{"formula": "gas-phase reaction AlMeCl2 + HF → AlMeFCl + HCl", "xc": "transition-state theory on r²SCAN-D4//PBE0-D3(BJ)", "remark": "not checked against measurements; the saddle lies below the separated products; the reactants first form a complex; the barrier from the reactants' complex may be much higher", "log10 k_eff (s⁻¹) per molecule at 100 Pa co-reactant pressure and 400 °C": 6.6}
{"formula": "the gas-phase reaction SiMe3(NMe2) + HF → SiMe3F + HNMe2", "xc": "transition-state theory on ωB97M(2)//PBE0-D3(BJ)", "remark": "not checked against measurements; the barrier from the reactants' complex may be much higher", "log10 k_eff (s⁻¹) per molecule at 100 Pa co-reactant pressure and 200 °C": 0.4, "log10 k_eff (s⁻¹) per molecule at 100 Pa co-reactant pressure and 300 °C": 0.6, "log10 k_eff (s⁻¹) per molecule at 100 Pa co-reactant pressure and 400 °C": 0.8}
{"formula": "the gas-phase reaction Sr(C5Me5)2 + HF → Sr(C5Me5)F + C5Me5H", "xc": "transition-state theory on PBE0-D3(BJ)", "remark": "not checked against measurements; the saddle lies below the separated products; the reactants first form a complex; the barrier from the reactants' complex may be much higher; at the collision or kT/h limit", "log10 k_eff (s⁻¹) per molecule at 100 Pa co-reactant pressure and 300 °C": 6.9}